Calculated properties

- amorphous SiO2/largely crystalline HfO2 with a layer of Dy oxide at 3.6×10¹⁴ cations/cm²: r2SCAN with HSE06's opening (remark: a learned potential made the glass; this method failed its lab check; 4f levels left out) theoretical slab Eg 4.976 eV